Computed values

gas-phase reaction SiCl3(OSiMe3) → SiCl3 + OSiMe3 by CCSD(T)//PBE0-D3(BJ) (remark: not checked against measurements) → bond dissociation enthalpy at 298 K 579.5 kJ/mol
SiCl(OSiH3)⁻(g) → SiCl(g) + SiH3O⁻(g) by ωB97M-V//ωB97X-D3(BJ) (remark: not checked against measurements) → dissociation energy at 0 K 2.94 eV
clean monoclinic HfO2(-111) substrate after SiH4 adsorption, molecular adsorption, coverage 0.76 nm⁻² by RPA+rSE@PBEsol//r²SCAN+rVV10 (remark: not checked against measurements; at best metastable, as a reacted form is lower in r2SCAN+rVV10) → adsorption energy (negative if bound) -0.72 eV
amorphous In-Ga-Zn-O (In:Ga:Zn = 2:1:1), Zn atom (bonded to 5 O; 3.49 Å from the defect) at interstitial H (charge -1; as H on metal; nearest metals In at 1.8 Å, Ga at 2.6 Å, Zn at 2.7 Å, Zn at 2.7 Å and In at 2.7 Å) by r²SCAN (remark: not checked against measurements; a learned potential made the glass; usually not the lowest form at this charge; includes a lasting rearrangement of the glass; without the cell's charged background, about 0.2 eV higher per unit of positive charge; with the core hole its sign may differ) → initial-state Zn 1s binding-energy shift (relative to its element's mean in the defect-free film) -0.03 eV, initial-state Zn 1s binding-energy shift (relative to the same atom without the defect) 0.04 eV
N dangling bond (backed by two Si) near the interface of Si3N4 on the polar faces of GaN, 5.2 Å into the amorphous Si3N4 from interface 1, the Ga face, (0001), of GaN against Si3N4, total charge 0, reaction: N• + H2 → N-H + H by HISS + transition-state theory with a kT/h prefactor (remark: one path at one site in one model; not checked against measurements) → log10 of the zero-point-corrected forward rate per second (at 125 °C) 4.9, log10 of the zero-point-corrected forward rate per second (at 400 °C) 8.4, log10 of the zero-point-corrected reverse rate per second (at 125 °C) 1.9, log10 of the zero-point-corrected reverse rate per second (at 400 °C) 6.6
electron-attachment-induced fragmentation of vapor-phase HNiPr2 into NiPr2⁻ and neutral H, parent molecule: diisopropylamine by ωB97M-V//ωB97X-D3(BJ) (remark: not checked against measurements) → thermochemical threshold energy at 0 K 3.23 eV
Mo(HCl)N adsorbate on the mixed molybdenum/nitrogen termination of beta-Mo2N(001) by optB88-vdW//rev-vdW-DF2 (remark: the same calculation in rev-vdW-DF2 missed its lab check; some starts fell apart, so it may be short-lived) → formation energy (against Mo(s), HCl(g), NH3(g) and H2(g)) 0.49 eV
gas-phase dissociative electron attachment e⁻ + Me2S2 → CH3SS + CH3⁻, parent molecule: dimethyl disulfide by r²SCAN-D4//ωB97X-D3(BJ) (remark: not checked against measurements) → thermochemical threshold energy at 0 K 2.30 eV